Li2Th3Sb2O4 (I4/mmm), temperature: 300, mass of: Sb, mass: 74.9 by Boltzmann equation in PET-MAD, on a structure that the potential relaxed and DFT didn't, with Sb's mass set to 74.9 => relative coherence contribution to the lattice thermal conductivity at room temperature (BTE, machine-learned potential, mass of one element modified) 5 %, proportion of heat-carrying phonon scattering due to 4-phonon interactions at room temperature (Peierls-Boltzmann equation, machine-learning force field, one element assigned a different mass) 5 %, Λ$_{50}$ at room temperature (phonon BTE, MLIP, mass of one element changed) 23.0 nm
CaZn$_2$N$_2$ (No. 164), temperature: 300, mass of: Ca, mass: 173.0 by Boltzmann equation in PET-MAD, on a structure that the potential relaxed and DFT didn't, with Ca's mass set to 173 => relative coherence contribution to the lattice thermal conductivity at room temperature (BTE, machine-learned potential, mass of one element modified) 2 %, proportion of heat-carrying phonon scattering due to 4-phonon interactions at room temperature (Peierls-Boltzmann equation, machine-learning force field, one element assigned a different mass) 7 %, Λ$_{50}$ at room temperature (phonon BTE, MLIP, mass of one element changed) 53.6 nm
Y2Mg3P4 (P3m1), temperature: 300, mass of: Y, mass: 159.0 by Boltzmann equation in PET-MAD, on a structure that the potential relaxed and DFT didn't, with Y's mass set to 159 => relative coherence contribution to the lattice thermal conductivity at room temperature (BTE, machine-learned potential, mass of one element modified) 5 %, proportion of heat-carrying phonon scattering due to 4-phonon interactions at room temperature (Peierls-Boltzmann equation, machine-learning force field, one element assigned a different mass) 8 %, Λ$_{50}$ at room temperature (phonon BTE, MLIP, mass of one element changed) 51.6 nm